DFT-r2SCAN gives the (001) surface of TmPt2Si2 [I4/mmm] (ending in half a plane of Tm over Si) a scalar surface stress ½ Tr f (positive if tensile) of 1.7 N/m.
DFT-r2SCAN gives nitrogen substituting for oxygen complexed with zinc substituting for indium (N(O)–Zn(In)) in c-indium oxide a binding energy of the complex (N(O)[4+] + Zn(In)[0] → (N(O)–Zn(In))[4+], isolated defects minus complex) of 2.29 eV, a binding energy of the complex (N(O)[4+] + Zn(In)[-] → (N(O)–Zn(In))[3+], isolated defects minus complex) of 2.68 eV, a binding energy of the complex (N(O)[3+] + Zn(In)[-] → (N(O)–Zn(In))[2+], isolated defects minus complex) of 2.53 eV, a binding energy of the complex (N(O)[2+] + Zn(In)[-] → (N(O)–Zn(In))[+], isolated defects minus complex) of 1.78 eV and a binding energy of the complex (N(O)[0] + Zn(In)[-] → (N(O)–Zn(In))[-], isolated defects minus complex) of 0.27 eV.
r²SCAN+U gives Ba₄FeTaO₈ (010) [Cmmm] (Ba₂O₂-terminated, with FeTaO₄ beneath) a vertical relaxation of surface barium (negative towards the centre of the slab) of -0.01 Å and a vertical relaxation of surface oxygen (negative towards the centre of the slab) of -0.03 Å.
DFT-HSE06 gives C₈H₆Br₂CdN₄ (011) [Cmcm] (terminated by 2 H, with 4 H beneath, from the bulk band edges) an ionisation energy of 6.92 eV.
r²SCAN with HSE06 band edges gives a sulfur self-interstitial (Sᵢ) in ordered Hg₀.₅Zn₀.₅S [P4̄m2] (at the chemical potential limit most favorable to the defect) a defect formation energy of the +4 charge state for EF at the valence band edge of 1.21 eV, a defect formation energy of the +3 charge state for EF at the valence band edge of 1.36 eV, a defect formation energy of the +2 charge state for EF at the valence band edge of 0.98 eV, a defect formation energy of the +1 charge state for EF at the valence band edge of 0.91 eV and a defect formation energy of the 0 charge state for EF at the valence band edge of 1.61 eV.
r²SCAN+rVV10 predicts that ZnPSeS₂ [C2/m] has an exfoliation energy per unit area of 16.1 meV/Å², an energy cost per atom of exfoliating a layer of 51 meV atom⁻¹, an exfoliation energy relative to a lower-energy bulk stacking of 16.6 meV/Å² and a monolayer ionization energy of 6.10 eV.
DFT-r2SCAN gives the (010) surface of MgZnO2 [Pmc21] (ending in ZnO over MgO) a surface energy of 1.16 J/m^2.
DFT-HSE06 gives a statistically disordered mixed crystal of Zr₀.₆₅Hf₀.₃₅Se₃ [P2₁/m] a calculated energy gap including spin-orbit interaction of 0.98 eV, a calculated Eg (direct) of 1.35 eV and a calculated bowing parameter b of the energy gap of -0.05 eV.
DFT-r2SCAN gives the (10-10) surface of LaRu3Si2 [P6/mmm] (ending in half a plane of LaRu over Si) a surface energy of 2.15 J/m^2.
r²SCAN+rVV10 predicts that antifluorite rubidium selenide (331) [Fm3̄m] (Rb-terminated, with Se beneath) has a calculated surface band gap of 1.84 eV.
DFT-HSE06 gives chromium substituting for arsenic (Cr(As)) in As₂SO₆ [P2₁2₁2] a donor level (0/+) above Ev of 0.55 eV, a donor level (0/+) below Ec of 5.24 eV, an acceptor level (-/0) above Ev of 3.26 eV, an acceptor level (-/0) below Ec of 2.53 eV, a transition level (3-/-) above Ev of 4.98 eV and a transition level (3-/-) below Ec of 0.82 eV.
DD-RSH-CAM predicts that copper at an interstitial site (Cuᵢ) in α-alumina [R3̄c] (remark: further charges may be stable) has a triple donor level (2+/3+) above Ev of 1.63 eV, a triple donor level (2+/3+) below Ec of 8.43 eV, a double donor level (+/2+) above Ev of 4.99 eV, a double donor level (+/2+) below Ec of 5.07 eV, a transition level (-/+) above Ev of 8.80 eV and a transition level (-/+) below Ec of 1.25 eV.